First-principles data

With PBEsol on r2SCAN geometries, we obtain for W dissolved in HfC (Fm$\bar{3}$m, #225) (element-rich limits at μ$_i$ = μ$_i$(pure element) or where a vacancy formation energy reaches zero, other compounds neglected) (remark: the same calculation in r2SCAN missed its lab check; this route is in doubt) an activation energy for Hf-vacancy-mediated diffusion at equilibrium under Hf-rich conditions, referenced to the most stable site of 13.73 eV and an equilibrium activation energy Q for diffusion via Hf vacancies in the C-rich limit, measured from its lowest-energy site of 12.52 eV.
Calculations on Nb dissolved in HfN (Fm$\bar{3}$m, #225) (element-rich limits at μ$_i$ = μ$_i$(pure element) or where a vacancy formation energy reaches zero, other compounds neglected) with optB86b-vdW on r2SCAN geometries (remark: the same calculation in r2SCAN missed its lab check) yield an activation energy for Hf-vacancy-mediated diffusion at equilibrium under Hf-rich conditions, referenced to the most stable site of 6.22 eV and an equilibrium activation energy Q for diffusion via Hf vacancies in the N-rich limit, measured from its lowest-energy site of 4.56 eV.